DFT results

r2SCAN+rVV10 predicts that InGaAs2(100) [zincblende (110)]/Cu2HgSiTe4(001) has an ideal work of separation of 0.500 J/m^2, a shortest interatomic distance across the interface of 2.32 Å and an interface dipole Δ of -0.00177 eV.
r2SCAN+rVV10 predicts that sodium(100)/boron phosphate (100) (remark: this method failed a lab check: work of separation) has an ideal work of separation of 0.492 J/m^2.
r2SCAN+rVV10 gives P4/nmm BaHBr(101) on Pnnm RuSb2(010) an ideal work of separation of 0.543 J/m^2, a shortest interatomic distance across the interface of 1.81 Å and an interface dipole Δ of -0.904 eV.
r2SCAN+rVV10 predicts that P-3m1 PtSe2(0001) on Fm-3m Rb2Se(111) (remark: this method failed a lab check: work of separation) has an ideal work of separation of 0.263 J/m^2.
r2SCAN+rVV10 gives P63/mmc Ti(10-10) on I4/mcm BaTe2(100) (remark: this method failed a lab check: work of separation) an ideal work of separation of 2.48 J/m^2.
r2SCAN+rVV10 gives molybdenum phosphide (10-11)/1T'-MoTe2(001) an ideal work of separation of 1.20 J/m^2, a shortest interatomic distance across the interface of 2.64 Å and a junction contact potential of -0.521 eV.
r2SCAN+rVV10 predicts that Rb2HgO2(001)/calcium sulfide (100), lattice match 2 has an ideal work of separation of 0.274 J/m^2, a shortest interatomic distance across the interface of 2.25 Å and an interface dipole Δ of -1.54 eV.
r2SCAN+rVV10 gives Fm-3m VN(100) on P-4m2 InGaP2(001) [zincblende (100)] (remark: this method failed a lab check: work of separation) an ideal work of separation of 1.06 J/m^2.